Simulation summary

compound & symmetry & system & functional & remark & result \\
\hline
Ga$_3$AlAs$_2$Sb$_2$ & Cmm2 & neutral antisite aluminum on the arsenic sublattice (AlAs), 32-atom cell & DFT-r2SCAN & - & average outward displacement of the defect's nearest neighbors 0.030 Å; maximum host-atom displacement Δr$_{max}$ 0.151 Å \\
ScTi3In3 & P63/m & - & MS0 & doubtful: it includes the strain energy of another functional's geometry & E$_f$ -0.27 eV per atom \\
Li2SiTeSe2 & Cmc21 & - & AK13 & - & average high-frequency dielectric constant 4.572; polarization-averaged long-wavelength refractive index 2.138 \\
ZrSn$_3$S$_7$Se & P1 & - & r²SCAN+D3(BJ)-ATM & - & calculated largest energy gap near the Fermi level 0.462 eV; calculated energy of the lowest unoccupied state relative to the highest occupied state 0.462 eV \\
Sc$_3$SiN & P4/mbm & - & DFT-PBEsol & - & c$_{33}$ 218.1 GPa; c$_{44}$ 76.92 GPa; Hill-averaged Poisson ratio 0.243; longitudinal acoustic velocity (polycrystalline average) 7.894 km/s; v$_t$ (polycrystal) 4.600 km/s; Debye temperature from elastic wave velocities 604.5 K \\
uranium cobalt silicide U$_2$Co$_3$Si & P6$_3$/mmc & - & DFT-PBEsol & - & magnetization M 0.04 μB/atom \\
iron iridium oxide FeIrO$_4$ & I4$_1$md & cobalt on the iron site (CoFe), 1 in 4 & vdW-DF-cx & - & average DOS within approximately ±0.4 eV of the Fermi level 0.539 states/eV per atom; spin polarisation in the vicinity of the Fermi level -2.28 %; total magnetic moment per cell 1.225 μB; largest on-site spin moment 1.079 μB \\
Sn$_8$C$_4$AsPSe$_2$ & Imm2 & - & DFT-r2SCAN & - & average DOS within approximately ±0.4 eV of the Fermi level 0.210 states/eV per atom; Sn$_4$C$_2$AsSe–Sn$_4$C$_2$PSe mixing energy (P-6m2 endmembers as reference) 1.379 meV/atom \\
Mg2Sc3Ni2 & - & (110) film, about 11 Å thick (on the ordered crystal's own axes), with In for the outermost Mg & DFT-HSE06 & - & vacuum work function 3.89 eV \\
magnesium zinc selenide Mg$_2$Zn$_3$Se$_5$ & I-4m2 & - & PET-MAD-S 1.6 (machine-learned potential) & - & E$_f$ -1.10 eV per atom \\
PdAu4In & C2/m & - & DFT-PBEsol & - & volume per atom 17.1 Å³ per atom \\
CaNi$_4$Ga$_8$ intermetallic & C2/m & - & DFT-r2SCAN & - & cell parameter a 9.925 Å; lattice parameter b 8.503 Å; c-axis length 5.118 Å \\
YSc$_3$Ni$_4$ intermetallic & R-3m & neutral yttrium vacancy (VY), 32-atom cell & AM05 & - & average DOS within approximately ±0.4 eV of the Fermi level 0.697 states/eV per atom \\
Pd$_8$Se$_7$S & P1 & - & PET-MAD-S 1.6 (machine-learned potential) & - & v$_t$ (polycrystal) 1.758 km/s; Debye temperature from elastic wave velocities 219.8 K \\
Mg$_3$HfCo$_8$ intermetallic & P3m1 & - & PBEsol+DMFT & - & maximum dynamically screened moment of a d shell in the paramagnetic state 0.461 μB; largest instantaneous d-shell moment m$_{inst}$ 1.478 μB \\
BaPtAuBiSb & P2$_1$/m & - & WC & - & average DOS within approximately ±0.4 eV of the Fermi level 0.351 states/eV per atom \\
rock salt MgSe & Fm-3m & - & DFT-PBEsol & - & ε(0) 17.2 \\
MgY2S4 & Cmc21 & neutral Y vacancy (6-fold site), 28-atom cell & DFT-r2SCAN & doubtful: the moment doesn't fit the electron count, so bands are partly filled on this k-mesh & total magnetic moment per cell 2.068 μB; largest on-site spin moment 0.420 μB \\
Cr2Hf2C3 & C2/m & - & DFT-PBEsol & - & Debye temperature from elastic wave velocities 548.3 K \\
Ni$_8$In$_2$Bi intermetallic & P4/mmm & gold on the nickel site (AuNi) (site 2 of 3), 1 in 32 & DFT-r2SCAN & - & average DOS within approximately ±0.4 eV of the Fermi level 0.864 states/eV per atom \\
gold gallium antimonide Au$_8$Ga$_2$Sb & P-1 & - & DFT-PBEsol & - & average DOS within approximately ±0.4 eV of the Fermi level 0.292 states/eV per atom \\
chromium manganese cobalt silicide CrMnCoSi & F-43m & (110)-oriented surface, 7.9 Å film & DFT-PBEsol & doubtful & magnetization M 0.40 μB/atom \\
Mn$_3$FeB$_2$C$_2$ & Pm & - & DFT (LDA) & - & calculated bandgap 0.00 eV \\
strontium lanthanum platinum phosphide SrLaPt$_2$P$_2$ & P-3m1 & (11-20)-oriented surface, 8.3 Å film & DFT-HSE06 & - & vacuum work function 3.88 eV \\